Computed values

crystal  system  method  E_vac − E_VBM [eV]
BiSbSe₃  free-standing 2D crystal  DFT (PBEsol)  5.7